surface reaction CH₃CHC(O)CHC(ads) + O(ads) → CH₂CHC(O)CHC(ads) + OH(ads) on Ru(0001) by harmonic transition-state theory on RPBE//rev-vdW-DF2 → log10 of the forward rate constant in s⁻¹ (200 °C, per site at unit coverages) 0.5, log10 of the forward rate constant in s⁻¹ (300 °C, per site at unit coverages) 2.7, log10 of the forward rate constant in s⁻¹ (400 °C, per site at unit coverages) 4.3, log10 of the backward rate constant in s⁻¹ (300 °C, per site at unit coverages) 5.9